{"formula": "SnGeClF3", "sg": "P213", "xc": "r2SCAN+rVV10", "depth of the self-trapped hole's level [eV]": 2.95, "hole self-trapping energy [eV]": 1.10}
{"formula": "Na3Zn4InF12", "sg": "No. 6", "xc": "r2SCAN+rVV10", "depth of the self-trapped hole's level [eV]": 2.65, "hole self-trapping energy [eV]": 1.17}
{"formula": "Ca3SiO5 (C3S)", "sg": "No. 186", "xc": "r2SCAN", "depth of the self-trapped hole's level [eV]": 1.91, "hole self-trapping energy [eV]": 0.78}
{"formula": "PbMo2O5(SeO3)2", "sg": "No. 2", "xc": "r2SCAN+rVV10", "depth of the self-trapped hole's level [eV]": 1.07, "hole self-trapping energy [eV]": 0.39}